First-principles data

With r2SCAN, we obtain for trigonal Ba$_{3}$Zr$_{2}$TiO$_{9}$ (space group P$\bar{3}$m1) a shear modulus of 105 GPa, a Young's modulus of 260 GPa, a Poisson ratio of 0.24, a density of 6.17 g/cm³, a hydrostatic bulk modulus of 168 GPa and a universal anisotropy index of 0.01. Calculations on tetragonal LaBi$_{3}$ (space group I4/mmm) with r2SCAN+rVV10 yield a shear modulus of 11.5 GPa, a Young's modulus of 32.4 GPa, a Poisson ratio of 0.41, a density of 10.2 g/cm³, a hydrostatic bulk modulus of 55.7 GPa and a universal anisotropy index of 11. With r2SCAN, we obtain for orthorhombic La$_{2}$Ni$_{2}$Sn (space group Cmmm) a shear modulus of 19.5 GPa, a Young's modulus of 53.6 GPa, a Poisson ratio of 0.37, a density of 7.45 g/cm³, a hydrostatic bulk modulus of 70.1 GPa and a universal anisotropy index of 3.1. Calculations on monoclinic CuV$_{2}$Te$_{4}$ (space group Pm) with r2SCAN yield a shear modulus of 23.5 GPa, a Young's modulus of 61.0 GPa, a Poisson ratio of 0.30, a density of 6.40 g/cm³, a hydrostatic bulk modulus of 50.5 GPa and a universal anisotropy index of 0.19. Calculations on orthorhombic Cs$_{3}$SbS$_{4}$ (space group Pnma) with r2SCAN+rVV10 yield a shear modulus of 7.5 GPa, a Young's modulus of 19.6 GPa, a Poisson ratio of 0.31, a density of 3.77 g/cm³, a hydrostatic bulk modulus of 17.3 GPa and a universal anisotropy index of 0.12. Calculations on trigonal CsBiMgBr$_{6}$ (space group P312) with r2SCAN+rVV10 yield a shear modulus of 4.9 GPa, a Young's modulus of 13.3 GPa, a Poisson ratio of 0.35, a density of 3.97 g/cm³, a hydrostatic bulk modulus of 13.3 GPa and a universal anisotropy index of 2.4. With r2SCAN, we obtain for tetragonal ScZr$_{3}$Sn$_{2}$ (space group P$\bar{4}$m2) a shear modulus of 43.5 GPa, a Young's modulus of 114 GPa, a Poisson ratio of 0.31, a density of 6.65 g/cm³, a hydrostatic bulk modulus of 97.6 GPa and a universal anisotropy index of 1.6. Calculations on tetragonal Ba$_{2}$MgPt$_{4}$Ga$_{3}$ (space group P$\bar{4}$m2) with r2SCAN yield a shear modulus of 17.2 GPa, a Young's modulus of 48.4 GPa, a Poisson ratio of 0.41, a density of 10 g/cm³, a hydrostatic bulk modulus of 85.3 GPa and a universal anisotropy index of 5.7. Calculations on tetragonal Ti$_{3}$Ni$_{4}$Sb$_{4}$ (space group I$\bar{4}$2m) with r2SCAN yield a shear modulus of 68.8 GPa, a Young's modulus of 175 GPa, a Poisson ratio of 0.27, a density of 7.16 g/cm³, a hydrostatic bulk modulus of 125 GPa and a universal anisotropy index of 0.01. Calculations on monoclinic Ta$_{2}$WS$_{6}$ (space group C2/m) with r2SCAN+rVV10 yield a shear modulus of 25.3 GPa, a Young's modulus of 64.2 GPa, a Poisson ratio of 0.27, a density of 6.98 g/cm³, a hydrostatic bulk modulus of 38.4 GPa and a universal anisotropy index of 6.4. Calculations on tetragonal Ti$_{4}$Co (space group I4/m) with r2SCAN yield a shear modulus of 52.0 GPa, a Young's modulus of 137 GPa, a Poisson ratio of 0.31, a density of 5.36 g/cm³, a hydrostatic bulk modulus of 122 GPa and a universal anisotropy index of 0.67. Calculations on monoclinic YVSbO$_{6}$ (space group Cc) with r2SCAN+U yield a shear modulus of 73.6 GPa, a Young's modulus of 191 GPa, a Poisson ratio of 0.30, a density of 5.34 g/cm³, a hydrostatic bulk modulus of 153 GPa and a universal anisotropy index of 0.59.